Simulation summary

* the reaction CH3C(CH3)NH2* → CH3C(CH3)NH* + H* on Rh(111): rev-vdW-DF2 (remark: not checked against measurements) reaction energy with each species adsorbed separately -0.06 eV
* the reaction star-C4* → CCC* + C* on Mo(110), star-C4: three bare carbon atoms around a fourth: r2SCAN+rVV10//rev-vdW-DF2 (remark: not checked against measurements) reaction energy with each species adsorbed separately -1.75 eV
* clean Ru(0001), reaction SiH3(NiPr2) → SiH3* + NiPr2* (dissociative adsorption), 1.01 nm² surface cell: r2SCAN+rVV10 (remark: not checked against measurements; other bonds change too) ΔE_rxn from the separated reactants to the product -3.17 eV
* amorphous Si3N4 terminated with 4.3 F atoms and 4.3 NH groups per nm², etch step (*N)2SiF2 + FNO(g) → (*N)SiF3 + *N(NO) (FNO breaking the Si-N back bond; once the site has reacted with 1 HF), site: Si, initial bonds: F 1.58 Å, F 1.58 Å, N 1.72 Å, N 1.74 Å, bond broken: 1.72 Å, cell area: 1.16 nm²: RPBE//r2SCAN+rVV10 (remark: not checked against measurements; its edge-sharing tetrahedra may be unusually reactive; one patch of a glass that a learned potential made; one site of one small amorphous model; the surface is metastable, as it has a lower form) reaction energy ΔE_r (product relative to isolated reactants) -0.34 eV
* reaction Al(CH3CH(CH2)CH3)2(acac)* → Al(CH3CH(CH2)CH3)(acac)* + CH3CH(CH2)CH3* on Al-terminated θ-CuAl2(001), acac: acetylacetonate: optB88-vdW//rev-vdW-DF2 (remark: this method puts whole depositions too far uphill) reaction energy with each species adsorbed separately -0.30 eV
* a-HfO2 with an OH site density of 6.7 sites/nm², reaction O-H* + Hf(MeCp)2Me(OMe) → O-Hf(MeCp)2(OMe)* + CH4 (Hf(MeCp)2Me(OMe) = methoxo(methyl)bis(methylcyclopentadienyl)hafnium) at a full inhibitor layer of trimethoxy(propyl)silane (bound by Si(nPr)(OMe)3 + H* → SiC5H13O2* + CH4O; 2.5 per nm²), less one molecule per cell,, 1.19 nm² supercell: ωB97M-V//r2SCAN+rVV10 (remark: not checked against measurements; one patch of a glass that a learned potential made) reaction energy to the adsorbed products, relative to the separated reactants -1.45 eV, net reaction energy with reactants and products at infinite separation -1.46 eV
* bare W(110), reaction WCl5 → WCl4* + Cl* at a full inhibitor layer of aniline (bound by aniline → C6H6N* + ½ H2; 2.0 per nm²), 1.48 nm² cell: r2SCAN+rVV10 (remark: not checked against measurements; the inhibitors move aside, over an unknown barrier) reaction energy to the adsorbed products, relative to the separated reactants -4.92 eV
* glassy SiO2, reaction Si-O + H2O → Si-OH + H-O of one molecule with one Si-O bond, at a typical Si–O–Si linkage of 126°, breaking bond 1.63 Å, target Si bonded to 4 O, leaving O to 2 Si: r2SCAN on r2SCAN+rVV10 geometries (remark: the same calculation in r2SCAN+rVV10 missed its lab check on reaction energies; a learned potential made the glass) overall reaction energy from the free gas molecule and guest-free glass to the product (negative if downhill) 0.76 eV
* MoO2(NH3)* decomposition to MoO(NH3)* + O* over Mo/N-terminated β-Mo2N(001): RPBE//rev-vdW-DF2 (remark: this method puts whole depositions too far uphill) reaction energy with each species adsorbed separately 1.36 eV
* H loss from cyclo[C(CHCH2)CHCHCHCH]* to the surface, giving cyclo[C(CCH2)CHCHCHCH]* + H*, on Al/Ir-terminated IrAl(110): optB88-vdW//rev-vdW-DF2 (remark: not checked against measurements) reaction energy with each species adsorbed separately 0.51 eV
* MoSi2(10-11) surface reaction SiCl3I* → SiCl3* + I* (hexagonal crystal structure, Si-terminated slab): RPBE//rev-vdW-DF2 (remark: not checked against measurements; the surface itself rearranges) reaction energy with each species adsorbed separately -0.63 eV
* Ti(NH2)Cl2* → TiCl2* + NH2* on N/Ti-terminated TiN(100): RPBE//rev-vdW-DF2 (remark: this method puts whole depositions too far uphill) reaction energy with each species adsorbed separately 1.00 eV
* bare Cu(111), reaction C4H4N* + H2O → pyrrole + OH* at a full inhibitor layer of pyrrole (bound by pyrrole → C4H4N* + ½ H2; 4.0 per nm²), 1.48 nm² cell: r2SCAN+rVV10 (remark: this method missed its lab check on layers' densities and losses; other bonds change too) net reaction energy with reactants and products at infinite separation 0.61 eV, desorption energy E_des of the gas-phase product 1.08 eV
* otherwise H-terminated Si(001)-(2×1), reaction C(CH3)3* → H* + CH2C(CH3)2(g) (β-hydride elimination; the group's β H atom goes to the Si atom that bore the alkyl) at the two atoms of one dimer (Si-C(CH3)3 and Si-H), 2.36 nm² surface cell: rev-vdW-DF2//r2SCAN+rVV10 (remark: not checked against measurements) reaction energy including product desorption 1.26 eV